Computed values

AlB2-type YB2, dilute Si impurity by r2SCAN => solution energy of Si on the B site -1.02 eV, solution energy of Si on the B site at saturation 0.98 eV, misfit volume of substitutional silicon on the boron sublattice 9.1 Å3